Computed values

ordered Ge0.375Si0.625 in #38, neutral Si-site vacancy (V_{Si}) (site 3 of 4), under +1% of biaxial strain in the (100) plane ({110} on the underlying cubic axes), 32-atom cell, Ge-rich by LDA (remark: doubtful: it includes the strain energy of another functional's geometry) → E_f 3.35 eV